Simulation summary

a-InGaZnO4 cooled at a rate of 3 × 10¹² K/s, O atom (bonded to 1 In and 3 Zn; 3.30 Å from the defect) at an O vacancy (charge 0; the missing O was bonded to 1 Ga and 3 Zn; nearest metals Ga at 1.6 Å, Zn at 1.8 Å, Zn at 1.8 Å, Zn at 3.1 Å and Ga at 3.4 Å) by r2SCAN (remark: such values missed their lab check; a learned potential made the glass) => ¹⁷O quadrupolar coupling constant C_Q 2.17 MHz, asymmetry parameter of the nuclear quadrupole interaction 0.66